DFT results

Ru occupying Sc sites at the coincidence-lattice interface of Al<sub>3</sub>Sc(111) against Ti-terminated TiN(111), one solute atom per 0.87 nm², matched at 1:4 surface cells, rotated by 0°, TiN strained by -3.4% and -3.4%; r2SCAN (remark: not checked against measurements; an idealized interface, with no sites tried inside the TiN; the conductor would break within itself first); E<sub>seg</sub>^surf for solute left on TiN after separation (reference: substitutional site in bulk Al<sub>3</sub>Sc, negative if bound) 1.44 eV